Simulation summary

At the DFT (PBE) level, Sc3Fe4Si4 in Immm shows a volume of 14.6 Å³ per atom.